Computed values

The reaction H2Se(g) → SeH* + H* (dissociative adsorption) at two neighbouring rebonded atoms at a step's foot (bare Si and bare Si) on stepped silicon (001)-(2×1) surface, rebonded SB edge structure, all other surface sites capped by H (4.73 nm² simulation cell) was studied in HSE06-D3(BJ)//r²SCAN+rVV10 (remark: not checked against measurements), where its adsorption energy before reaction (negative if bound) equals -0.41 eV and its reaction energy (from the separated reactants to the product) equals -3.07 eV. The etch step (*O)2SiCl2 + HF(g) → (*O)SiCl2F + *OH (HF breaking the Si-O back bond) on hydroxylated (0001) surface of α-quartz SiO2 with 9.7 geminal Si-OH groups per nm² (lateral cell size: 1.44 nm²) was studied in HSE06-D3(BJ)//r²SCAN+rVV10 with a CCSD(T) cluster correction (remark: not checked against measurements), where its adsorption energy before reaction (negative if bound) equals -0.42 eV and its reaction energy (from the separated reactants to the product) equals 0.15 eV. The reaction SiCl4(g) + H* → SiCl3* + HCl(g) (exchange with a surface group; the two bonds swap partners) at a surface Ge atom next to Si on H-covered Si(001)-2×1 (2.36 nm² simulation cell) was studied in ωB97M-V//r²SCAN+rVV10 (remark: not checked against measurements), where its adsorption energy before reaction (negative if bound) equals -0.37 eV and its reaction energy (from the separated reactants to the separated products) equals 0.23 eV. Within rev-vdW-DF2//r²SCAN+rVV10, the etch step CH3F(g) → CH3 (on 1 O) + F (on 2 Hf) (CH3F breaking its C-F bond) on unmodified (001) face of monoclinic-phase HfO2 (in-plane supercell area: 1.06 nm2) (remark: not checked against measurements; the surface is metastable, as it has a lower form) is found to have an adsorption energy before reaction (negative if bound) of -0.73 eV and a reaction energy (from the separated reactants to the product) of -2.43 eV. Within r²SCAN+rVV10, the reaction SiH2Cl2(g) → SiHCl2* + H* (dissociative adsorption) at the two atoms of one dimer (bare Si and bare Si) on clean Si(001)-2×1 with a single Ga atom immediately beneath the site (2.36 nm² simulation cell) (remark: not checked against measurements) is found to have an adsorption energy before reaction (negative if bound) of -0.36 eV and a reaction energy (from the separated reactants to the product) of -2.45 eV. Within RPBE//r²SCAN+rVV10, the reaction CH3(g) + H* → CH4(g) (abstraction by a radical) at a surface N adatom on H-covered GaN(0001)-(2×2) surface with N adatoms (1.05 nm² simulation cell) (remark: not checked against measurements; an electron probably moves on adsorption; the surface has already gained unpaired spins) is found to have an adsorption energy before reaction (negative if bound) of -0.45 eV.